Computed values

| compound | space group | functional | volume [Å³ per atom] |
|---|---|---|---|
| Rh3Cu2Ag2 | Cmcm | PBEsol | 14 |